{"compound": "MgCoO₂", "space_group": "No. 123", "method": "SOGGA", "remark": "not the ground state", "volume [Å3/atom]": 9.0}
{"compound": "MnCu2Al", "space_group": "Fm-3m", "system": "on the lattice of MnNi2Al", "method": "HISS", "net spin moment [μB/atom]": 1.05, "experiment": "unstrained MnCu2Al (L21, Fm-3m): saturation moment per atom = 1.03 μB (spontaneous magnetisation at 4.2 or 5 K)"}
{"compound": "Mn3Cu", "space_group": "Pm-3m", "method": "DFT-r2SCAN", "DOS near E_F (about ±0.2 eV) [states/eV per atom]": 0.880, "mean carrier speed at the Fermi energy [10⁵ m/s]": 3.015, "electron spin polarization in an energy window around E_F [%]": -3.60, "largest local magnetic moment (spin contribution) [μB]": 3.227}
{"compound": "KVCl6", "space_group": "R-3", "system": "on the lattice of RbVCl6", "method": "DD-PBE0", "calculated minimum direct band gap [eV]": 2.508}
{"compound": "CaZnBr₂", "space_group": "No. 166", "method": "DFT-r2SCAN", "frequency of the lowest Γ-point optical mode (negative values denote imaginary frequencies) [cm-1]": 18.00, "average electronic part of the relative permittivity": 3.428, "long-wavelength refractive index n_∞ averaged over polarisation directions": 1.851, "birefringence (n_e − n_o)": -0.112}
{"compound": "V2Pd2C", "space_group": "R-3m", "method": "DFT-r2SCAN", "ΔH_f [eV atom⁻¹]": -0.45}
{"compound": "Ca2AuB", "space_group": "R3m", "method": "DFT-r2SCAN", "volume [Å3/atom]": 25.4}
{"compound": "Sr₂OBrI", "space_group": "No. 12", "method": "SevenNet-l3i5 (machine-learned potential)", "ΔH_f [eV atom⁻¹]": -2.35}